Simulation summary

monoclinic Cs2F3MnO4S (No. 14) was studied in HSE06 hybrid DFT, where its size of the largest magnetic moment inside any manganese atomic sphere equals 3.27 Bohr magnetons. cubic Cs2F6RbW (No. 225) was studied in HSE06 hybrid DFT, where its size of the largest magnetic moment inside any tungsten atomic sphere equals 1.49 Bohr magnetons. Within HSE06 hybrid DFT, tetragonal BaCsO4 (No. 141) is found to have a size of the largest magnetic moment inside any oxygen atomic sphere of 0.18 Bohr magnetons. monoclinic NiSeO4·H2O (No. 15) was studied in HSE06 hybrid DFT, where its size of the largest magnetic moment inside any nickel atomic sphere equals 1.73 Bohr magnetons. trigonal Cu2F8Ta (No. 164) was studied in HSE06 hybrid DFT, where its size of the largest magnetic moment inside any copper atomic sphere equals 0.43 Bohr magnetons. Within HSE06 hybrid DFT, orthorhombic O6Pd3Rh (No. 65) is found to have a size of the largest magnetic moment inside any rhodium atomic sphere of 0.63 Bohr magnetons. Tutton salt Tl2Mn(SO4)2·6H2O was studied in HSE06 hybrid DFT, where its size of the largest magnetic moment inside any manganese atomic sphere equals 4.28 Bohr magnetons. Within HSE06 hybrid DFT, orthorhombic CoF7MgNa2 (No. 74) is found to have a size of the largest magnetic moment inside any cobalt atomic sphere of 3.23 Bohr magnetons and a size of the largest magnetic moment inside any fluorine atomic sphere of 0.11 Bohr magnetons.